transition-state theory on optB88-vdW//r²SCAN+rVV10 gives the reaction O-H* + CoCp(CO)2 → O-Co(CO)2* + CpH (CoCp(CO)2 = dicarbonyl(cyclopentadienyl)cobalt) on amorphous SiO₂ with 4.1×10¹⁴ OH/cm² (10 Pa gas pressure, 1.45 nm² cell) (remark: r2SCAN+rVV10 missed its lab check on sticking probabilities; a lower path may exist; one patch of a glass that a learned potential made; other bonds change too; the slab has a lower form) a log₁₀ of the net reaction rate per surface site (s⁻¹) at 150 °C, side reactions ignored of -9.9, a log₁₀ of the net reaction rate per surface site (s⁻¹) at 250 °C, side reactions ignored of -8.1, a log₁₀ of the net reaction rate per surface site (s⁻¹) at 350 °C, side reactions ignored of -6.8 and a log₁₀ of the net reaction rate per surface site (s⁻¹) at 450 °C, side reactions ignored of -5.9.